## matlockite-type PbBrF
r2SCAN+rVV10 results
static dielectric constant: 40

## Ag2 S4 Ti1 Zn1 (space group I4̄, #82)
r2SCAN+rVV10 results
static dielectric constant: 11